Simulation summary

1. Zn2SeS in P-4m2: r²SCAN field gradient Vzz (S) -1.47 ×10²¹ V/m², field gradient's asymmetry (S) 0.00, quadrupole coupling size (S) 2.47 MHz, highest NQR line (S) 1.23 MHz
2. Rb4S4Zr in P42/nmc, #137: r²SCAN+rVV10 field gradient Vzz (Rb) -2.62 ×10²¹ V/m², field gradient's asymmetry (Rb) 0.71, quadrupole coupling size (Rb) 8.47 MHz, highest NQR line (Rb) 4.58 MHz, field gradient Vzz (Zr) -0.011 ×10²¹ V/m², field gradient's asymmetry (Zr) 0.00